{"formula": "Pt3Ni", "case": "(100) film, about 8 Å thick, with V for the outermost Ni", "xc": "WC", "work function [eV]": 5.29}
{"formula": "VMoN", "sg": "P4/nmm", "case": "(100) surface, 7.2 Å film", "xc": "r2SCAN", "remark": "doubtful", "mean distance to the nearest neighbour [Å]": 1.987, "distance between the film's outermost nuclei [Å]": 5.758, "shortest distance between two atoms [Å]": 1.871}
{"formula": "AlRhU", "sg": "P-62m", "xc": "PBEsol", "density of states within about 0.4 eV of the Fermi level [states/eV per atom]": 1.725, "spin polarisation near the Fermi level [%]": 51.11, "largest spin moment on one atom [μB]": 1.554, "experimental value": "ordered moment 0.94 μB (ZrNiAl type, for U, polarized neutron diffraction)"}
{"formula": "In3Zn2La2", "sg": "P21/m", "case": "neutral indium vacancy (V_In) (6-fold site), 28-atom cell, from the pure elements", "xc": "r2SCAN", "formation energy [eV]": 1.95}
{"formula": "IrLi2Na2O4", "sg": "C2/m", "case": "neutral oxygen vacancy (V_O) (3-fold site), 27-atom cell, from the pure elements", "xc": "HSE06", "remark": "doubtful: it includes the strain energy of another functional's geometry", "formation energy [eV]": 3.07}
{"formula": "SnBa4P", "sg": "P4/mmm", "xc": "MACE-MPA-0 (machine-learned potential)", "bulk modulus [GPa]": 25}
{"formula": "CrSrBaO4", "sg": "P21/m", "xc": "PBEsol", "volume [Å³/atom]": 16.5}
{"formula": "SnPb2SeTe2(11-20) surface", "sg": "P3m1", "case": "8.9 Å film", "xc": "PBEsol", "surface energy [J/m2]": 0.33}